Calculated properties

| Crystal | Symmetry | System | Theory | Remark | Result |
|---|---|---|---|---|---|
| Si(100)(2×1)-Cl, one Cl atop each dimer atom | - | etch step (*Si)2SiCl2 → the surface without it + SiCl2(g) (SiCl2 leaving; once the site has reacted with 1 Cl2), 1.18 nm² surface cell | HSE06-D3(BJ)//r2SCAN+rVV10 | not checked against measurements; includes the strain of a crowded layer | reaction energy (to the adsorbed products, before desorption) 1.37 eV |
| adsorbate-free (111) surface of CoSi2 with Si/Co/Si as its top three atomic layers | - | surface Si atom (bonded to 3 Co and 3 Si, and to C of the adsorbate; level with the adsorbate-free surface's top heavy atom) beside reacted CF3 (split into CF2 (on Co and Si) and F (on Si)), adsorption density 0.91 nm⁻² | r2SCAN on r2SCAN+rVV10 geometries | other products may be lower | Bader charge of Si (ground state) 0.99 e; Bader charge of Si (with the core hole, counting its charge) 0.01 e |
| BH2 on the (111) surface of rhodium precovered with 7.0 chlorine atoms per nm² | - | surface cell area 1.01 nm² | rev-vdW-DF2 | this method missed its lab check on clean surfaces | formation energy (against BH3(g) and H2(g)) -1.54 eV; change in adsorption energy from the clean surface (positive if weaker) 0.75 eV |
| bare Ru(0001) | - | band of the antisymmetric C-H stretch of CH3 bonded to C (2 modes per cell) at the reacting site before the step Et* + H* → C2H6 (earlier: C2H6 dissociates at a bond to H), 1.0 nm² cell | rev-vdW-DF2 | such values missed their lab check in r2SCAN+rVV10 | harmonic wavenumber (intensity-weighted mean) 2990 cm-1 |
| gas-phase dissociative ionization e⁻ + SiF3(OtBu) → SiF3⁺ + OtBu + 2 e⁻ | - | - | B2GP-PLYP-D3(BJ)//ωB97X-D3(BJ) | not checked against measurements | thermochemical threshold energy at 0 K 14.63 eV |
| cubic boron arsenide | F-43m, No. 216 | carbon interstitial defect | HSE06 | a lower state may be missing; this method missed its lab check | highest stable charge 1 e; lowest stable charge -1 e |
| gaseous NI | - | - | PBE0-D3(BJ) | - | dipole moment 1.69 D; HOMO energy -7.65 eV; calculated HOMO-LUMO gap 4.77 eV; zero-point energy 3.8 kJ/mol; standard entropy at 298 K 243 J/(mol K); harmonic wavenumber of the strongest infrared band 641 cm-1 |
| bare Mo(110) surface | - | reaction Ru(tmm)(CO)3 → Ru(tmm)(CO)2* + CO* (Ru(tmm)(CO)3 = tricarbonyl(trimethylenemethane)ruthenium) at a full inhibitor layer of bis(dimethylamino)dimethylsilane (bound by SiMe2(NMe2)2 → SiC6H17N2* + ½ H2; 2.0 per nm²), 1.54 nm² supercell | optB88-vdW//r2SCAN+rVV10 | not checked against measurements; from a constrained structure, not a true saddle; the inhibitors move aside, over an unknown barrier; the top may be a constrained point on the way into the layer | transition-state energy (relative to the separated reactants) -0.35 eV; shift of the transition-state energy by the inhibitor (inhibited less uninhibited surface, each at its best site) 4.14 eV |
| dissociation of adsorbed SiI into adsorbed I and Si on Cu(111) | - | - | RPBE//rev-vdW-DF2 | the saddle is mainly another motion than the bond's breaking | activation barrier from the adsorbed reactant 0.36 eV |
| a-HfO2 with an areal fluorine density of 6.7×10¹⁴ cm⁻² | - | reaction HfI3* + F* → Hf vacancy + HfFI3(g) at a top Hf atom (originally bonded to 5 F and 1 O), 1.19 nm² surface cell | HSE06-D3(BJ)//r2SCAN+rVV10 | not checked against measurements; a state may be metastable; one patch of a glass that a learned potential made; the surface is metastable, as it has a lower form | desorption energy of the etch product 4.26 eV |
| O vacancy occupied by a single H atom in amorphous In-Ga-Zn-O (In:Ga:Zn = 2:1:1) | - | - | HISS | a learned potential made the glass; not checked against measurements | standard deviation over sites of the reaction energy per H of filling the vacancy from H2 gas (charge 0 when empty and +1 when filled, Fermi level at the conduction band minimum) 0.39 eV; standard deviation over sites of the reaction energy per H of filling the vacancy from H2 gas (charge +2 when empty and +1 when filled, Fermi level at the conduction band minimum) 0.43 eV |
| amorphous mixed oxide of indium, gallium and zinc in the atomic proportions 2:1:2 | - | O atom (neighbours Ga at 1.84 Å (which has 3 O), In at 2.17 Å (6 O), Zn at 2.19 Å (5 O), In at 2.34 Å (6 O); 3.02 Å from the defect) at an O vacancy (charge +1; the missing O was bonded to 2 Ga and 1 Zn; nearest metals Ga at 1.7 Å, Zn at 2.0 Å, Ga at 2.3 Å, Zn at 3.0 Å and In at 3.1 Å) | r²SCAN | not checked against measurements; a learned potential made the glass; it may ionize in a larger cell; this form is never the stable one in HSE06 | isotropic ¹⁷O hyperfine coupling -50.7 MHz; principal ¹⁷O hyperfine value (smallest in size) -40.1 MHz; principal ¹⁷O hyperfine value (middle in size) -40.2 MHz; principal ¹⁷O hyperfine value (largest in size) -71.9 MHz |
| carbon (C) | Fd-3m, No. 227 | substitutional scandium dopant, defect charge -1, concentration 1e20 cm⁻³, carrier-phonon scattering not included | r2SCAN + T-matrix and Boltzmann transport | this method missed its lab check on dopants that give free carriers | mean phonon-defect scattering rate from the mass change alone (4 THz) 0.38 ns⁻¹; mean phonon-defect scattering rate from the mass change alone (6 THz) 2.6 ns⁻¹; mean phonon-defect scattering rate from the mass change alone (8 THz) 13 ns⁻¹; mean phonon-defect scattering rate from the mass change alone (12 THz) 260 ns⁻¹; mean phonon-defect scattering rate from the mass change alone (16 THz) 110 ns⁻¹; mean phonon-defect scattering rate from the mass change alone (24 THz) 72 ns⁻¹ |
| Al(CH3)2Cl on the Al-terminated CuAl2(001) slab (θ phase, initial Cu adatom density 21.9 per nm²) | - | surface cell area 1.46 nm² | optB88-vdW//rev-vdW-DF2 | the same calculation in rev-vdW-DF2 missed its lab check on clean surfaces; the surface itself rearranges; the layer rearranges into a lower form than its reference; an adsorbed state may be short-lived; it may split as it lands; the layer has a lower arrangement that the search missed; the layer is metastable | adsorption energy (negative if bound) -1.65 eV; change in adsorption energy from the clean surface (positive if weaker) -0.26 eV |
| methylated amorphous SiO2 (a model of SiOCH), with 2.8 Si-CH3 and 1.4 OH per nm² | - | reaction O-H* + HfCl4 → O-HfCl3* + HCl at a full inhibitor layer of butylphosphonic acid (bound by BuPO3H2 + OH* → PC4H10O3* + H2O; 0.7 per nm²), 1.45 nm² cell | optB88-vdW//r2SCAN+rVV10 | not checked against measurements; one patch of a glass that a learned potential made; the slab may have a lower form | transition-state energy (relative to the separated reactants) 0.08 eV; activation barrier (from the adsorbed state) 1.73 eV; shift of the transition-state energy by the inhibitor (inhibited less uninhibited surface, each at its best site) 0.47 eV; reaction energy (from the separated reactants to the adsorbed products) -0.24 eV; reaction energy (from the separated reactants to the separated products) 0.12 eV |
| near-interfacial V_O defect with one H atom added, a-HfO2 on a-InGaZnO4 | - | 5.7 Å deep in a-HfO2, measured from interface 1 | HSE06 | one site in one model; a lower structure may be missing; the passivant doesn't stay bonded at the defect; includes a wider rearrangement of the stack; not checked against measurements | binding energy (positive if bound) relative to a free H atom (Fermi level at the VBM of amorphous InGaZnO4) 5.90 eV; binding energy (positive if bound) relative to a free H atom (Fermi level at mid-gap of amorphous InGaZnO4) 4.59 eV; binding energy (positive if bound) relative to a free H atom (Fermi level at the CBM of amorphous InGaZnO4) 3.28 eV |
| oxygen vacancy in TaN(001)/a-Al2O3/TaN(001) stack with 4.8 extra O atoms per nm² | - | 2.0 Å from the terminating plane of the electrode at interface 2, local bonding 1 Al + 1 Ta, density per area 8.0×10¹³ cm⁻² | r²SCAN | one site in one model; only metastable here; includes a wider rearrangement of the stack; only its sign was checked against measurements | shift of the electron barrier (positive if the effective work function rises) 0.03 eV |
| cristobalite-like germanium diselenide | I-42d, No. 122 | boron interstitial defect, dopant-favourable growth limit, μ_B − μ_B(elemental) = -0.11 eV | r2SCAN+rVV10 with HSE06 band edges | a lower state may be missing; not checked against measurements | formation energy with Fermi level at valence band top (charge 0) 1.88 eV; formation energy with Fermi level at valence band top (charge -1) 3.22 eV; formation energy with Fermi level in mid gap 1.88 eV |
| W(110)/m-ZrO2(001) (P21/c)/W(110) capacitor under short-circuit boundary conditions | - | 8 cation planes thick, clamped to the polar phase's lattice, twofold axis a along the polar phase's long axis, bcc W strained to fit the film, abrupt single-domain model | PBEsol with a finer k-mesh on r2SCAN+rVV10 geometries | the same calculation in HSE06 missed its lab check | electron barrier (mean of both interfaces) 0.66 eV; hole barrier (mean of both interfaces) 2.97 eV |
| Σ11 (113)[1-10] symmetric tilt grain boundary in bcc Nb | - | - | r²SCAN | - | shortest Nb-Nb distance 2.55 Å |
| gas-phase ion-pair dissociation e⁻ + SbO2Cl → SbO2⁺ + Cl⁻ + e⁻ | - | - | B2GP-PLYP-D3(BJ)//ωB97X-D3(BJ) | not checked against measurements; a ground state's spin is unsure | thermochemical threshold energy at 0 K 9.34 eV |
| isolated neutral Sr–Lu atom pair | - | lowest-energy electronic solution found, vs. two non-interacting atoms | scalar-relativistic ωB97M-V | not checked against measurements | interaction energy (0.8 Å apart) 559.5 eV; interaction energy (0.9 Å apart) 348.4 eV; interaction energy (1 Å apart) 222.3 eV; interaction energy (1.1 Å apart) 145.0 eV; interaction energy (1.2 Å apart) 96.33 eV; interaction energy (1.3 Å apart) 65.25 eV |
| free-standing rock-salt (Fm-3m) MgO(100) slab with 8 cation layers | - | 2×2 slab, coverage of 2 HCl per 35 Å² on each face | PBEsol on r2SCAN+rVV10 geometries | not checked against measurements | surface energy (mean of both faces, relative to the crystal and free HCl at 0 K) 0.3 J/m²; energy relative to the bulk rock salt (Fm-3m) phase and free HCl at 0 K 37.1 meV per cation; energy change from the bare film (per HCl taken up, negative if favorable) -0.798 eV |
| Ir | Fm-3m | C migration by the interstitial mechanism, under 1 bar each of CH4 and H2, as if the solution stayed dilute and no compound formed | r2SCAN + harmonic transition-state theory | this method missed its lab check on diffusivities | log10 of the permeability in atoms/(m s) (100 °C) -43.3; log10 of the permeability in atoms/(m s) (400 °C) -11.6; log10 of the permeability in atoms/(m s) (800 °C) 3.4 |
| gas-phase dissociative electron attachment e⁻ + BMe2(OSiMe3) → BMe(OSiMe3) + CH3⁻ | - | - | ωB97M-V//ωB97X-D3(BJ) | not checked against measurements | thermochemical threshold energy at 0 K 4.34 eV |
| TiCl2 + NH3 dissociation channel of the isolated TiCl2(NH3) molecule | - | - | PBE0-D3(BJ)//ωB97X-D3(BJ) | not checked against measurements | bond dissociation energy at 0 K 1.29 eV |
| SiH4/RuAl(110), clean surface | - | coverage 1.00 per nm², reacted: split into SiH2 (on Ru) and 2 × H (on Ru), 2 Si-H bonds opened | r2SCAN+rVV10 | - | shortest bond from adsorbate Si to surface Ru 2.39 Å; shortest bond from adsorbate H to surface Ru 1.77 Å |
| (Ca, Si) co-doped layered hexagonal AlN with 8.33% Ca and 8.33% Si on the cation sites, layers held flat | - | epitaxially strained to the (0001) plane of the wurtzite phase at +2% biaxial strain, single Al40Ca4Si4N48 SQS | HSE06 on r2SCAN+rVV10 geometries | not checked against measurements | energy relative to the wurtzite film 318.9 meV per formula unit |
| freestanding (112)-oriented tetragonal Hf0.5Zr0.5O2 (P42/nmc) thin film with a thickness of 3 cation layers | - | hafnium and zirconium occupying alternate planes, nothing adsorbed, symmetry not allowed to lower, indexed using cell edges of 3.6, 3.6 and 5.2 Å | r2SCAN+rVV10 | not checked against measurements; keeps its phase only while its symmetry is held | mean bond length of O bound to 2 cations (at the surface) 2.02 Å; mean Bader charge of O bound to 2 cations (at the surface) -1.27 e |
| gas-phase reaction Be(OiPr)2 → Be(OH)(OiPr) + propene | - | - | ωB97M-V//PBE0-D3(BJ) | not checked against measurements | activation enthalpy at 298 K (one step) 262.9 kJ/mol; Gibbs energy of activation at 298 K and 1 bar (one step) 262 kJ/mol; Gibbs energy of activation at 500 K and 1 bar (one step) 261 kJ/mol; Gibbs energy of activation at 700 K and 1 bar (one step) 259 kJ/mol |
| pristine W(110) | - | C atom (in C8H10O2Ru; bonded to 2 H, C and Ru; one of 2 alike) of reacted tricarbonyl(2,3-dimethylbutadiene)ruthenium (split into C8H10O2Ru (on W) and CO (on W)), adsorption density 0.88 nm⁻² | PBEsol ΔSCF on r2SCAN+rVV10 geometries | not checked against measurements; other products may be lower; a charge-transfer final state, so the main line may lie higher | core-level C 1s binding-energy shift (relative to C bonded to 2 H, C and Ru in gaseous Ru(dmbd)(CO)3, after adding the adsorbate-free surface's work function) -1.20 eV |
| B3 aluminum arsenide | - | substitutional rhodium on the aluminum site | HSE06 | a charge may not be stable | lowest stable charge -2 e |